Computed values

## amorphous HfO₂ with 6.7 OH/nm², reaction O-H* + HfCl4 → O-HfCl3* + HCl at a full inhibitor layer of 2,2,6,6-tetramethyl-3,5-heptanedione (enol) (bound by Hthd + OH* → C11H19O2* + H2O; 1.7 per nm²), less one molecule per cell,, surface cell area 1.19 nm², p = 10 Pa
transition-state theory on rev-vdW-DF2//r²SCAN+rVV10 results
remark: not checked against measurements; an unconfirmed saddle; one patch of a glass that a learned potential made; with estimated vibrations
log₁₀ of the net reaction rate per surface site (s⁻¹) at 150 °C, side reactions ignored: 4.0
log₁₀ of the net reaction rate per surface site (s⁻¹) at 250 °C, side reactions ignored: 4.1
log₁₀ of the net reaction rate per surface site (s⁻¹) at 350 °C, side reactions ignored: 4.1

## amorphous Si₃N₄ film surface with NH₂ and NH site densities of 4.3 and 4.3 nm⁻², respectively, reaction Ru(tmm)(CO)3 → Ru(tmm)(CO)2* + CO (Ru(tmm)(CO)3 = tricarbonyl(trimethylenemethane)ruthenium) at a full inhibitor layer of acetylacetone (enol) (bound by Hacac + NH2* → C5H7O2* + NH3; 3.4 per nm²), less one molecule per cell,, surface cell area 1.16 nm², p = 10 Pa
transition-state theory on ωB97M-V//r²SCAN+rVV10 results
remark: not checked against measurements; from a constrained structure, not a true saddle; its edge-sharing tetrahedra may be unusually reactive; one patch of a glass that a learned potential made; the slab has a lower form; with estimated vibrations
log₁₀ of the net reaction rate per surface site (s⁻¹) at 150 °C, side reactions ignored: -12.6
log₁₀ of the net reaction rate per surface site (s⁻¹) at 250 °C, side reactions ignored: -10.2
log₁₀ of the net reaction rate per surface site (s⁻¹) at 350 °C, side reactions ignored: -8.6

## amorphous TiO2 with 4.1 OH per nm², reaction [C6H6N]* + Ru(tmm)(CO)3 → [C6H6N]Ru(tmm)(CO)2* + CO (Ru(tmm)(CO)3 = tricarbonyl(trimethylenemethane)ruthenium) at a full inhibitor layer of aniline (bound by aniline + OH* → C6H6N* + H2O; 2.7 per nm²), 1.46 nm² cell, gas at 10 Pa
transition-state theory on HSE06-D3(BJ)//r²SCAN+rVV10 results
remark: not checked against measurements; an unconfirmed saddle; one patch of a glass that a learned potential made; the separated products may be too high; with estimated vibrations
log₁₀ of the net reaction rate per surface site (s⁻¹) at 150 °C, side reactions ignored: -13.6
log₁₀ of the net reaction rate per surface site (s⁻¹) at 250 °C, side reactions ignored: -11.3
log₁₀ of the net reaction rate per surface site (s⁻¹) at 350 °C, side reactions ignored: -9.6

## amorphous Al₂O₃ with 7.2 OH/nm², reaction Hf(NEtMe)4 → Hf(NEtMe)3* + NEtMe* (Hf(NEtMe)4 = tetrakis(ethylmethylamido)hafnium), surface cell area 2.22 nm², p = 10 Pa
transition-state theory on ωB97M-V//r²SCAN+rVV10 results
remark: r2SCAN+rVV10 missed its lab check on sticking probabilities; includes a surface proton's move; one patch of a glass that a learned potential made; the product can fall back, so it assumes a further step that takes 1 s; the slab has a lower form; with estimated vibrations
log₁₀ of the net reaction rate per surface site (s⁻¹) at 150 °C, side reactions ignored: -3.7
log₁₀ of the net reaction rate per surface site (s⁻¹) at 250 °C, side reactions ignored: -5.8
log₁₀ of the net reaction rate per surface site (s⁻¹) at 350 °C, side reactions ignored: -7.7
log₁₀ of the net reaction rate per surface site (s⁻¹) at 450 °C, side reactions ignored: -9.1

## methylated a-SiO₂ representing SiOCH, with surface densities of 2.8 nm⁻² for Si-CH₃ and 1.4 nm⁻² for OH, reaction [C4H10O3P]* + Ru(chd)(CO)3 → [C4H10O3P]Ru(chd)(CO)2* + CO (Ru(chd)(CO)3 = tricarbonyl(1,3-cyclohexadiene)ruthenium) at a full inhibitor layer of butylphosphonic acid (bound by BuPO3H2 + OH* → PC4H10O3* + H2O; 0.7 per nm²), surface cell area 1.45 nm², p = 10 Pa
transition-state theory on HSE06-D3(BJ)//r²SCAN+rVV10 results
remark: not checked against measurements; an unconfirmed saddle; one patch of a glass that a learned potential made; the slab may have a lower form; with estimated vibrations
log₁₀ of the net reaction rate per surface site (s⁻¹) at 150 °C, side reactions ignored: -25.3
log₁₀ of the net reaction rate per surface site (s⁻¹) at 250 °C, side reactions ignored: -20.9
log₁₀ of the net reaction rate per surface site (s⁻¹) at 350 °C, side reactions ignored: -18.0

## Si(100)-(2×1), with one Cl on each dimer atom, reaction Cl* + PH3 → PH2* + HCl, 1.18 nm² cell, gas at 10 Pa
transition-state theory on HSE06-D3(BJ)//r²SCAN+rVV10 results
remark: r2SCAN+rVV10 missed its lab check on sticking probabilities
log₁₀ of the net reaction rate per surface site (s⁻¹) at 150 °C, side reactions ignored: -7.3
log₁₀ of the net reaction rate per surface site (s⁻¹) at 250 °C, side reactions ignored: -5.7
log₁₀ of the net reaction rate per surface site (s⁻¹) at 350 °C, side reactions ignored: -4.6
log₁₀ of the net reaction rate per surface site (s⁻¹) at 450 °C, side reactions ignored: -3.8

## bare ruthenium(0001), reaction RuCp2 → C10H9Ru* + H* (by C-H scission; RuCp2 = bis(cyclopentadienyl)ruthenium) at a full inhibitor layer of acetic acid (bound by AcOH → C2H3O2* + ½ H2; 7.6 per nm²), surface cell area 1.57 nm², p = 10 Pa
transition-state theory on r²SCAN+rVV10 results
remark: not checked against measurements; from a constrained structure, not a true saddle; the final products' energy is unknown; the inhibitors move aside, over an unknown barrier; with estimated vibrations
log₁₀ of the net reaction rate per surface site (s⁻¹) at 150 °C, side reactions ignored: -69.4
log₁₀ of the net reaction rate per surface site (s⁻¹) at 250 °C, side reactions ignored: -56.2
log₁₀ of the net reaction rate per surface site (s⁻¹) at 350 °C, side reactions ignored: -47.2

## hydroxylated monoclinic ZrO2(-111), with 4.5 bridging OH per nm², reaction O-H* + MoCl5 → O-MoCl4* + HCl at a full inhibitor layer of bis(dimethylamino)dimethylsilane (bound by SiMe2(NMe2)2 + H* → SiC4H12N* + C2H7N; 2.3 per nm²), 1.33 nm² cell, gas at 10 Pa
transition-state theory on HSE06-D3(BJ)//r²SCAN+rVV10 results
remark: not checked against measurements; a structure isn't fully relaxed; from a constrained structure, not a true saddle; the final products' energy is unknown; the reference layer relaxed to a lower form; with estimated vibrations
log₁₀ of the net reaction rate per surface site (s⁻¹) at 250 °C, side reactions ignored: -27.7
log₁₀ of the net reaction rate per surface site (s⁻¹) at 400 °C, side reactions ignored: -21.6
log₁₀ of the net reaction rate per surface site (s⁻¹) at 550 °C, side reactions ignored: -17.7

## clean TiN (100) facet, reaction [C5H4N]* + Mo(PhEt)2 → [C5H4N]Mo(PhEt)* + PhEt (Mo(PhEt)2 = bis(ethylbenzene)molybdenum) at a full inhibitor layer of pyridine (bound by pyridine → C5H4N* + ½ H2; 4.5 per nm²), surface cell area 1.78 nm², p = 10 Pa
transition-state theory on rev-vdW-DF2//r²SCAN+rVV10 results
remark: not checked against measurements; a structure isn't fully relaxed; from a constrained structure, not a true saddle; its electronic state is in doubt; the final products' energy is unknown; with estimated vibrations
log₁₀ of the net reaction rate per surface site (s⁻¹) at 150 °C, side reactions ignored: -67.8
log₁₀ of the net reaction rate per surface site (s⁻¹) at 250 °C, side reactions ignored: -55.2
log₁₀ of the net reaction rate per surface site (s⁻¹) at 350 °C, side reactions ignored: -46.6

## bare Mo(110), reaction Mo(NtBu)2(NMe2)2 → Mo(NtBu)(NMe2)2* + NtBu* (Mo(NtBu)2(NMe2)2 = bis(tert-butylimido)bis(dimethylamido)molybdenum) at a full inhibitor layer of (dimethylamino)trimethylsilane (bound by SiMe3(NMe2) → SiC5H14N* + ½ H2; 2.0 per nm²), 1.54 nm² cell, gas at 10 Pa
transition-state theory on r²SCAN+rVV10 results
remark: not checked against measurements; from a constrained structure, not a true saddle; its electronic state is in doubt; the final products' energy is unknown; the inhibitors move aside, over an unknown barrier; with estimated vibrations
log₁₀ of the net reaction rate per surface site (s⁻¹) at 150 °C, side reactions ignored: -44.7
log₁₀ of the net reaction rate per surface site (s⁻¹) at 250 °C, side reactions ignored: -37.4
log₁₀ of the net reaction rate per surface site (s⁻¹) at 350 °C, side reactions ignored: -32.4

## amorphous Ta₂O₅ with 4.7 OH/nm², reaction [C5H13O2Si]* + Ru(tmm)(CO)3 → [C5H13O2Si]Ru(tmm)(CO)2* + CO (Ru(tmm)(CO)3 = tricarbonyl(trimethylenemethane)ruthenium) at a full inhibitor layer of trimethoxy(propyl)silane (bound by Si(nPr)(OMe)3 + H* → SiC5H13O2* + CH4O; 1.6 per nm²), less one molecule per cell,, surface cell area 1.27 nm², p = 10 Pa
transition-state theory on ωB97M-V//r²SCAN+rVV10 results
remark: not checked against measurements; an unconfirmed saddle; one patch of a glass that a learned potential made; the slab has a lower form; with estimated vibrations
log₁₀ of the net reaction rate per surface site (s⁻¹) at 150 °C, side reactions ignored: -15.2
log₁₀ of the net reaction rate per surface site (s⁻¹) at 250 °C, side reactions ignored: -12.5
log₁₀ of the net reaction rate per surface site (s⁻¹) at 350 °C, side reactions ignored: -10.6

## bare copper(111), reaction Si(nPr)(OMe)3 → Si(nPr)(OMe)2* + OMe* (Si(nPr)(OMe)3 = trimethoxy(propyl)silane), surface cell area 1.48 nm², p = 10 Pa
transition-state theory on r²SCAN+rVV10 results
remark: this method missed its lab check on sticking probabilities; the product can fall back, so it assumes a further step that takes 1 s
log₁₀ of the net reaction rate per surface site (s⁻¹) at 150 °C, side reactions ignored: -9.2
log₁₀ of the net reaction rate per surface site (s⁻¹) at 250 °C, side reactions ignored: -10.1
log₁₀ of the net reaction rate per surface site (s⁻¹) at 350 °C, side reactions ignored: -10.9
log₁₀ of the net reaction rate per surface site (s⁻¹) at 450 °C, side reactions ignored: -11.5